{"formula": "amorphous InGaZnO4 of low density (4.75 g/cm³)", "case": "O atom (bonded to 2 In and 1 Zn; 3.75 Å from the defect) at an O vacancy (charge +2; the missing O was bonded to 2 In and 1 Ga; nearest metals In at 2.2 Å, Ga at 2.3 Å, Zn at 2.8 Å and In at 3.3 Å)", "xc": "DFT-r2SCAN", "remark": "such values missed their lab check; a learned potential made the glass; includes a lasting rearrangement of the glass", "¹⁷O quadrupole coupling C_Q (eQV_zz/h) [MHz]": 3.84, "quadrupolar asymmetry": 0.70}